Computed values

Compound & Space group & System & Theory & Remark & Result \\
\hline
silicon nitride wet-etch step in which water, aided by HF, cleaves the Si-N bond of the model cluster Si(NHSiH$_{3}$)$_{3}$-NH$_{2}$ in aqueous solution & - & associative pathway, 3 additional explicit waters, etchant concentration 1 mol/L & ωB97M-V/SMD//B3LYP-D4 & this method missed its lab check; ωB97M-V's Si-N barriers are far below those from measured etch rates & activation free energy at 25 °C (largest rise from the reactants or any earlier minimum, on or off the pathway) 81.8 kJ mol⁻¹; log₁₀(k$_{TST}$/s⁻¹) per bond (25 °C, [etchant] = 1 M) -1.5; dilute-limit log k at 25 °C (k = second-order Eyring rate constant per bond in M⁻¹ s⁻¹) 6.0 \\
α-cristobalite SiO$_{2}$(101) surface with 4.9 single silanol groups per nm² & - & band of the symmetric C-H stretch of CH3 bonded to C (one mode per cell) at the reacting site after the step O-H* + Si(nPr)(OMe)3 → O-Si(nPr)(OMe)2* + MeOH, supercell cross-section 1.6 nm² & rev-vdW-DF2 & the product may have lower forms & average interatomic distance in the bonds that stretch 1.103 angstrom \\
Cl/Ge(100)-(2×1) at 1 ML coverage (one Cl on each dimerized Ge) & - & band of the Ge-Cl stretch of Cl bonded to Ge (mixed with the motion of the slab's own bonds; 8 modes per cell), supercell cross-section 1.3 nm² & DFT-PBEsol & - & average interatomic distance in the bonds that stretch 2.153 angstrom \\
Cu$_{3}$Al & Pmmn & exchange of a host Cu atom with a neighboring Cu vacancy, Cu(4e) → equivalent site, d = 2.56 Å, Δx/a = -0.5, Δy/b = 0, Δz/c = -0.33, lattice parameters a < b & RPBE + a wind-force scattering model & the same calculation in r2SCAN missed its lab check & electromigration wind-force coefficient K, Z*$_{wind}$ × ρ, with j parallel to the jump vector (negative = force in the direction of electron flow) -69 uOhm cm \\
gas-phase reaction Ga(GeH3)Cl2 → GaCl2 + GeH3 & - & - & a collision-limit estimate on PBE0-D3(BJ) & not checked against measurements & upper limit of log10 k∞ (k∞ in s⁻¹) at 200 °C -12.1; upper limit of log10 k∞ (k∞ in s⁻¹) at 300 °C -6.9; upper limit of log10 k∞ (k∞ in s⁻¹) at 400 °C -3.3 \\
β-Si$_{3}$N$_{4}$(0001) with 6.0 NH$_{2}$/nm² and 6.0 NH/nm² & - & band of the twist of NH2 bonded to two Si (one mode per cell) at the reacting site after the step N-MoCl4* + NH3 → N-MoCl3(NH2)* + HCl (earlier: MoCl5 binds at N-H and loses Cl as HCl; one surface proton had also moved), supercell cross-section 1.5 nm² & rev-vdW-DF2 & such values missed their lab check in r2SCAN+rVV10; the product may have lower forms & harmonic vibrational wavenumber ν̃ 1131 cm^-1 \\
unpassivated (010)-oriented NiSi (Pnma axes, with b the smallest lattice constant) & - & reaction aniline → NHPh* + H* (by N-H scission), simulation cell cross-section 1.13 nm² & r²SCAN+rVV10 & the slab has a lower form & N–H separation at the saddle point for the bond that breaks 1.65 angstrom; lower limit of the transition-state imaginary frequency 572 cm^-1; zero-point correction to the TS energy referenced to the separated reactants -0.21 eV \\
isolated Rh adatom at a close-packed step edge of Cu(100) & - & - & RPBE & the adatom is metastable, as it's lower once it enters or rearranges the surface & step-foot site energy referenced to the terrace -0.445 eV \\
gas-phase reaction GaH2(NiPr2) → GaH2(NHiPr) + propene & - & - & PBE0-D3(BJ) & not checked against measurements & reaction enthalpy at 298 K 71.3 kJ mol⁻¹; entropy change of the reaction at 298 K and 1 bar 191 J/(mol K) \\
CHCC adsorbed on Sc/Si-terminated ScSi(010) (axes c < a < b) & - & - & rev-vdW-DF2 & the program warned about an electronic state & shortest C–Si bond length between adsorbate and surface 1.96 angstrom; shortest C–Sc bond length between adsorbate and surface 2.37 angstrom; longest C-C bond length in the adsorbate 1.34 angstrom; length of the C–H bond in the adsorbed state 1.09 angstrom \\
reaction SnH(CF$_{3}$)(g) → Sn(CF$_{3}$)(g) + H(g) & - & - & ωB97M-V//ωB97X-D3(BJ) & not checked against measurements & 0 K bond dissociation energy 2.59 eV \\
Ir(111) slab with a p(2×2) array of O adatoms in threefold fcc positions (¼ monolayer) & - & C atom (in C2H5O; bonded to 3 H and C) of reacted Si(OEt)4 (split into C6H15O3Si (on Ir and O) and C2H5O (on Ir)), adsorbate coverage of 0.98 per nm² & RPBE ΔSCF on r²SCAN+rVV10 geometries & its lab check passed, but had no case like this; other products may be lower & C 1s binding energy (referenced to the Fermi level, calibrated to one measured line) 283.62 eV \\
monoclinic HfO2 & P21/c & In migration by the interstitial mechanism, path: the lowest for long-range travel within one plane, charge +1 & DFT-r2SCAN & a rival form or path lies close; not checked against measurements & minimum eigenvalue of ΔP$_{ij}$ = P$_{ij}$(saddle) − ⟨P$_{ij}$(ground state)⟩, averaged over orientations, P being the elastic dipole tensor (positive for expansion) 0.9 eV; ΔP$_{2}$ (ΔP$_{1}$ ≤ ΔP$_{2}$ ≤ ΔP$_{3}$), principal values of the saddle-point elastic dipole minus the orientation-averaged ground-state dipole, positive = expansive 8.6 eV; highest principal value of the activation elastic dipole tensor (saddle point minus orientation-averaged ground state, positive for expansion) 16.1 eV \\
CH$_{2}$CH(ads) → CH$_{2}$(ads) + CH(ads) on C54-phase TiSi$_{2}$(111) with Si termination & - & - & r²SCAN+rVV10//rev-vdW-DF2 & the same calculation in rev-vdW-DF2 missed its lab check & transition-state energy relative to the adsorbed reactant 1.16 eV \\
hydrogenated amorphous carbon (a-C:H) with 36% H (modelled as C96H54) & - & one H2O molecule, at one cell's bottleneck, in a ring of 24 C atoms, centred 1.65 Å from the nearest atom of the undisturbed glass, closest contact H to C 1.77 Å & rev-vdW-DF2 on r²SCAN+rVV10 geometries & not checked against measurements; the glass is a bond-switching model; for the intact gas, which may also react with the glass & E$_{a}$ for permeation (highest transition state on the easiest route through the glass vs. the free gas) 0.74 eV; activation energy for diffusion, from the most stable site to the top of the easiest path through the glass 1.24 eV \\
CH3F adsorbed on Co/Si-terminated CoSi(100) & - & - & detailed balance with unit sticking on r²SCAN+rVV10//rev-vdW-DF2 & the same calculation in rev-vdW-DF2 missed its lab check on binding energies; the slab's lower magnetic state isn't used & log10 k$_{des}$(200 °C) in s⁻¹ 10.2; log10 k$_{des}$(300 °C) in s⁻¹ 10.9; log10 k$_{des}$(400 °C) in s⁻¹ 11.4 \\